α-cristobalite SiO2(101) with 4.9 single silanols per nm², band of the symmetric Si-C stretch of CH3 bonded to Si (mixed with the symmetric Si-O stretch of O bonded to two Si; one mode per cell) at the reacting site before the step O-SiMe3* + [AlMe2(OiPr)]2 → O-Al2Me3(OiPr)2* + SiMe4 (earlier: SiMe3(NMe2) binds at O-H and loses NMe2 as HNMe2), 1.6 nm² cell | r2SCAN+rVV10 (remark: not checked against measurements; less sure, as it couples to atoms that were held) | infrared intensity (per cell, field normal to the surface) 5.7 km/mol